DFT results

Q: What does rev-vdW-DF2//r2SCAN+rVV10 give for an inhibitor layer of iodoethane (bound by EtI → C2H4* + I* + ½ H2) on bare W(110) (1.48 nm² cell) (remark: r2SCAN+rVV10 missed its lab check on layers' densities and losses; the first product reacted further)?
A: The saturation density of molecules, until sites are exhausted or further molecules bind over 1.7 eV more weakly than the first is 2.7 molecules per nm².

Q: What does r2SCAN+rVV10 give for Rh/H/Si(100)-(2×1) (single Rh adatom, one H per dimer atom) (any adsorbate–surface reaction included) (remark: this method missed its lab check; an atom lies within the surface; it reacts with the surface, and a lower structure may well be missing)?
A: The single-atom adsorption strength relative to the gas-phase atom (higher = more strongly bound) is 4.77 eV.

Task: estimate the B2GP-PLYP-D3(BJ)//ωB97X-D3(BJ) result for the gas-phase dissociative electron attachment e⁻ + HfPh(OMe)3 → HfPh(OMe)2 + OCH3⁻ (remark: not checked against measurements).
Answer: reaction threshold energy from thermochemistry at 0 K 3.94 eV

Q: What does HSE06-D3(BJ)//r2SCAN+rVV10 give for the etch step (*O)3SiF + CF4(g) → (*O)2SiF2 + *OCF3 (CF4 breaking the Si-O back bond) on OH-terminated amorphous SiO2 (4.1 OH nm⁻²) (central Si with r(Si–F) = 1.56 Å and r(Si–O) = 1.61, 1.62, 1.63 Å before reaction, scissile bond 1.63 Å, A_cell = 1.45 nm²) (remark: one patch of a glass that a learned potential made; one site of one small amorphous model; the surface is metastable, as it has a lower form)?
A: The calculated electronic band gap of the thin slab prior to the step, with surface states included is 7.29 eV, the highest occupied level of the slab relative to the vacuum level before reaction is -9.00 eV, the lowest unoccupied level of the slab relative to the vacuum level before reaction is -1.71 eV, the calculated transition-state bandgap of the thin slab with surface states is 3.15 eV and the calculated electronic gap of the thin slab model with surface-bound products, counting surface states is 7.35 eV.

Task: estimate the RPBE at r2SCAN's lattice result for an O self-interstitial (O_i) in InGaZnO4 (space group P2/m) (Ga and Zn ordered in rows, charge +1, C1 but nearly Cs symmetry, local vibrational mode: the only one, mainly a stretch of O-O) (remark: its lab check passed, but had no case like this).
Answer: ν_harm 935 1/cm

Task: estimate the RPBE//r2SCAN+rVV10 result for the reaction Zn(Me2amd)2* + 2 H* (on O) → Zn vacancy holding 2 H + Zn(Me2amd)2(g) (Me2amd = N,N'-dimethylacetamidinate) at a top Zn atom (originally bonded to 3 O) on clean (10-10) facet of wurtzite-structure ZnO (1.34 nm² slab cell) (remark: not checked against measurements; a state may be metastable; crowded by its periodic images).
Answer: energy cost of releasing the etch product from the surface into the gas phase 1.45 eV

Q: What does ωB97M-V/SMD//B3LYP-D4 give for the second transition state in the aqueous cleavage of the Zr-N bond of Zr(OH)3-NH2 (a cluster model of the oxidised surface of a nitride of Zr) by F⁻ (3 further explicit waters, etchant at 1 mol/L, a path on which the metal first binds the new group; at this point: Zr-N breaks)?
A: The Zr-N Wiberg bond order (bond to the leaving group) is 0.08, the net atomic charge of the zirconium centre from intrinsic atomic orbitals is 1.75 e and the IAO partial charge of the leaving nitrogen atom is -0.85 e.

Task: estimate the DFT (PBEsol) result for (Ca, Hf)-codoped w-GaN with Ca on 8.33% and Hf on 8.33% of cation sites ((0001) film, equibiaxial strain +2%, one SQS realization, cell contents Ga40Ca4Hf4N48) (remark: not checked against measurements).
Answer: lattice parameter a 3.331 Å and lattice parameter c 5.153 Å

Task: estimate the harmonic transition-state theory on optB88-vdW//rev-vdW-DF2 result for the reaction CH3CO* → CH2CO* + H* on Ru(10-15) (remark: the same calculation in rev-vdW-DF2 missed its lab check on barriers).
Answer: 200 °C forward rate constant, log10(k/s⁻¹) 8.4, 300 °C forward rate constant, log10(k/s⁻¹) 9.1, 400 °C forward rate constant, log10(k/s⁻¹) 9.6 and log10 of the reverse reaction rate per site in s⁻¹ at unit coverages and 300 °C 6.8

Task: estimate the LAK on r2SCAN geometries result for an In atom (bonded to 6 O; 3.35 Å from the defect) at an O vacancy holding one H (charge -1; as H on metal; the missing O was bonded to 2 In and 1 Zn; nearest metals In at 1.6 Å, In at 1.8 Å, Zn at 2.3 Å, In at 3.2 Å and In at 3.3 Å) in amorphous indium-zinc oxide (1:1 In:Zn) (remark: such values missed their lab check, which had only other elements; a learned potential made the glass; the structure isn't a minimum in HSE06; it may ionize in a larger cell; metals trap two of the electrons, and in HSE06 such forms are almost never as stable as charge +1).
Answer: ¹¹⁵In NQCC (C_Q) -163 MHz

Task: estimate the HSE06+rVV10 on r2SCAN+rVV10 geometries result for one Ru atom on an ideal, vacancy-free hexagonal bilayer SiO2 film (free-standing) (remark: not checked against measurements).
Answer: permeation barrier across the sheet, referenced to the landing site 0.29 eV

Q: What does RPBE on rescaled r2SCAN geometries give for an isolated [111] wire in vacuum, 1.31 nm in diameter, of Ag (space group Fm-3m) (55 atoms per unit cell) (remark: not checked against measurements)?
A: The energy per atom relative to the bulk crystal at 0 K is 0.238 eV/atom and the excess energy per unit nominal surface area at 0 K is 0.68 J m-2.

Q: What does DFT (r2SCAN) give for substitutional Ge_(1−x)P_x (Fd-3m, x = 3.12%, [P] = 1.4×10²¹ cm⁻³) (neutral dopants on a regular lattice, r2SCAN cell of the dopant-free crystal, SOC off, L valley used for the CBM) (remark: not checked against measurements)?
A: The doping-induced shift of the lowest level of the split conduction band edge is -0.355 eV, the spectral weight of the lowest sublevel of the split CBM is 23 %, the doping-induced shift of the second-lowest level of the split conduction band edge is -0.099 eV and the unfolded spectral weight of the second-lowest component of the split conduction band minimum is 72 %.

Task: estimate the r2SCAN+rVV10 result for a shorted capacitor of polar (Pca21) Hf0.5Zr0.5O2 (001) between Ti-ended TiN(111) electrodes (8 cation planes thick, ordered alloy, rock-salt TiN strained to fit the film, abrupt single-domain model, polarization counted from cubic fluorite, polarized from bottom to top, with one O vacancy between cation planes 6 and 7 from the bottom, on a site that is threefold in the bulk, one per 79 Å², neutral cell, planes counted from the interface that the polarization points away from) (remark: not checked against measurements; the film became distorted at an interface).
Answer: average Bader charge of the cations in cation plane 1 2.19 e, average Bader charge of the cations in cation plane 2 2.67 e, average Bader charge of the cations in cation plane 3 2.67 e, average Bader charge of the cations in cation plane 4 2.67 e, average Bader charge of the cations in cation plane 5 2.67 e and average Bader charge of the cations in cation plane 6 2.54 e

Task: estimate the DFT (r2SCAN) result for a Zn atom (bonded to 4 O; 3.83 Å from the defect) at an O vacancy (charge +2; the missing O was bonded to 4 Zn; nearest metals Zn at 1.9 Å, Zn at 2.0 Å, Zn at 2.1 Å, Zn at 2.5 Å and Zn at 2.9 Å) in amorphous indium-zinc oxide (1:5 In:Zn) (remark: such values missed their lab check; a learned potential made the glass).
Answer: C_Q (e²qQ/h) of ⁶⁷Zn -17.4 MHz and η_Q 0.51

Task: estimate the PBEsol ΔSCF on r2SCAN+rVV10 geometries result for a surface Ru atom (bonded to H, 6 Al and 4 Ru; 0.1 Å above the adsorbate-free surface's top heavy atom) beside reacted SiH(NMe2)3 (split into C6H18N3Si (on Ru) and H (on Ru)) on RuAl(110) (clean surface) (surface coverage 1.00 nm⁻²) (remark: its lab check passed, but had no case like this; its calibration, in a metal, may not carry over; other products may be lower).
Answer: Fermi-referenced Ru 3d5/2 XPS binding energy calibrated to a single measured peak 278.59 eV